Calculated properties

F interstitial at the 1/2⟨111⟩ screw dislocation in Ta (space group #229) (slip vector 1/2⟨111⟩, line sense along ⟨111⟩, one defect per 8.5 Å of dislocation length) was studied in DFT (PBEsol), where its d_NN(F) in the bulk equals 2.05 angstrom and its Löwdin partial charge of F in bulk material equals -0.28 e.
F_i at the 30° Si-core Shockley partial in the basal plane of SiC (space group #186) (4H polytype, Burgers vector 1/3⟨1-100⟩, line along ⟨11-20⟩, glide plane (0001), core structure: glide set, with its core atoms paired along the line, one defect per 12.3 Å of line) was studied in r2SCAN meta-GGA, where its shortest interatomic distance from F in the bulk crystal (charge state -1) equals 1.86 angstrom and its Löwdin partial charge of F in the bulk for the -1 charge state equals -0.44 e.